TlBiTe<sub>2</sub> (10-14) with an AlInP<sub>2</sub> (112) [zincblende (110)] overlayer by r2SCAN+rVV10 with HSE06 band edges => conduction band lineup (AlInP<sub>2</sub> measured from TlBiTe<sub>2</sub>) 1.51 eV